Calculated properties

1. Mn₄Ir₂Rh₄Pt₂AlGa₃ (space group Fmm2, No. 42): HSE06 net magnetization 1.2 μB per atom
2. YScIn₂N₄ (space group P2₁/m, No. 11), (010) surface plane, 5.0 Å film: PBEsol E_vac − E_CBM 3.3 eV
3. Ba₄Se₂IBr (space group P2/m, No. 10): HSE06 near-Fermi-level density of states (DOS, window half-width ≈ 0.4 eV) 0.417 states/eV per atom
4. SrAg₅Se₄ (space group Immm, No. 71), (100) surface plane, 8.4 Å film: r2SCAN average distance from each atom to its closest neighbor 2.655 Å, z_max − z_min of the slab's atomic positions 7.316 Å, separation of the closest pair of atoms 2.511 Å
5. RuNi4Al5 (space group P4/m): TM near-Fermi-level density of states (DOS, window half-width ≈ 0.4 eV) 0.461 states/eV per atom
6. Cd3Se2Te (space group Imm2): HSE06 calculated VBM–CBM gap 1.3 eV
7. PtPdNi₂ (space group R3̄m, No. 166): SevenNet-0 (machine-learned potential) V/N 13 A^3/atom
8. Ti₆Sn₂O (space group Fm3̄m, No. 225), neutral Sn-site vacancy (V(Sn)), 36-atom cell, from the pure elements: r2SCAN+D3(BJ)-ATM formation energy 3.1 eV
9. InGaAs₂ (space group P4̄m2, No. 115), (100) surface plane, 10.4 Å film: HISS calculated VBM–CBM gap 1.5 eV [experiment: bulk Ga0.5In0.5As (alloy, F-43m): band gap = 0.81 eV]
10. CoNiSi (space group Pnma), (001) surface, 14.0 Å film: MACE-MPA-0 (machine-learned potential) surface energy σ 2.3 J m-2
11. Fe₂Co₂Pd₄As₃P (space group Fmm2, No. 42): OFR2 near-Fermi-level density of states (DOS, window half-width ≈ 0.4 eV) 0.804 states/eV per atom
12. KNaLaNbO₅ (space group P4/nmm, No. 129), (100) surface plane, 8.6 Å film: HSE06 IP 5.1 eV
13. HfZr₄Zn (space group P4/mmm, No. 123), (110) surface plane, 8.9 Å film: SOGGA (remark: doubtful: it includes the strain energy of another functional's geometry) surface energy σ 1.8 J m-2
14. Rh2ZnB (space group Cmcm), (110) surface, 8.4 Å film: r2SCAN surface energy σ 2.2 J m-2
15. ZrS (space group P4/nmm, No. 129): SCAN+rVV10 near-Fermi-level density of states (DOS, window half-width ≈ 0.4 eV) 0.578 states/eV per atom
16. Ti₂Ni (space group Fd3̄m, No. 227), Mo at the Ti position (Mo(Ti)) (6-fold site), 1 in 16: HSE06 substitution energy E_sub 1.4 eV